Simulation summary

| formula | system | theory | remark | molecular adsorption energy (negative if bound) [eV] |
|---|---|---|---|---|
| amorphous SiO2 with 4.1 OH per nm² | Mo(CO)6 adsorbed on a full inhibitor layer of acetic acid (bound by AcOH + OH* → C2H3O2* + H2O; 3.4 per nm²), 1.45 nm² cell | HSE06-D3(BJ)//r2SCAN+rVV10 | not checked against measurements; one patch of a glass that a learned potential made; the slab has a lower form | -0.73 |